Simulation summary

| crystal | symmetry | method | enthalpy of formation [eV per atom] |
|---|---|---|---|
| intermetallic PtCuSn2 | P-3m1, #164 | r2SCAN meta-GGA | -0.32 |